DFT results

According to r2SCAN meta-GGA, a neutral Ti vacancy (VTi) (14-fold site) in Ti3RuPd4 (space group #123) (32-atom simulation cell) has a density of states within about 0.4 eV of the Fermi level of 0.548 states/eV per atom.

At the DFT (PBEsol) level, Pt on the Y site (PtY) in CrB-type yttrium monosilicide (25% Pt-doped) shows a density of states within about 0.4 eV of the Fermi level of 0.557 states/eV per atom.

According to r2SCAN meta-GGA, Ag on the Pt site (AgPt) in Fe2Co2PtNi7 (space group #123) (1 out of 4) has a density of states within about 0.4 eV of the Fermi level of 0.789 states/eV per atom, a spin polarisation near the Fermi level of -63.04 %, a net spin moment of the cell of 58.41 μB and a largest spin moment on one atom of 3.094 μB.

At the r2SCAN+SOC level, Mg on the Ti site (MgTi) (site 2 of 4) in Ti9NbZn2 (space group #123) (1 out of 18) shows a density of states within about 0.4 eV of the Fermi level of 1.200 states/eV per atom.

At the DFT (PBEsol) level, Pd on the Co site (PdCo) (next to 1 Fe, 4 Sb and 3 Sc) in ScFeCo2Sb2 (space group #31) (1 out of 8) shows a density of states within about 0.4 eV of the Fermi level of 0.500 states/eV per atom, a spin polarisation near the Fermi level of 32.29 %, a net spin moment of the cell of 13 μB and a largest spin moment on one atom of 2.804 μB.

According to r2SCAN meta-GGA, Ta on the vanadium site (Ta_V) (site 2 of 3) in V5Al (space group #12) (1 out of 20) has a density of states within about 0.4 eV of the Fermi level of 1.014 states/eV per atom.

At the rSCAN level, Mn2CoFe3 (space group P-3m1) shows a density of states within about 0.4 eV of the Fermi level of 0.689 states/eV per atom, a spin polarisation near the Fermi level of -50.29 % and a largest spin moment on one atom of 3.182 μB.

According to DFT-LDA, neutral C in an interstitial position (C_i) in VNi2Zn (space group #123) (32-atom simulation cell) has a density of states within about 0.4 eV of the Fermi level of 0.688 states/eV per atom.